Simulation summary

AlN(0001) surface with three F atoms per four surface Al atoms, surface Al atom (bonded to 3 N, and to O of the adsorbate; 1.7 Å below the adsorbate-free surface's top heavy atom) beside intact adsorbed EtOH, adsorbed at an areal density of 1.00/nm² by PBEsol ΔSCF on r2SCAN+rVV10 geometries (remark: its lab check passed, but had no case like this; the slab has an unscreened polarization field; the slab's own field lowers the top's lines by roughly 0.55 eV against the substrate's; a bond of the surface opens) -> core-level Al 2p3/2 binding-energy shift (relative to the substrate's own line) 0.27 eV
F/a-Al2O3 at 7.2 F atoms nm⁻², surface Al atom (bonded to F and 4 O, and to I of the adsorbate; 1.9 Å below the adsorbate-free surface's top heavy atom) beside intact adsorbed SiH2I2, adsorbed at an areal density of 0.90/nm² by HSE06 ΔSCF on r2SCAN+rVV10 geometries (remark: its lab check passed, but had no case like this; one small patch, and a learned potential made the glass; the surface is metastable, as it has a lower form) -> core-level Al 2p3/2 binding-energy shift (relative to the substrate's own line) 0.59 eV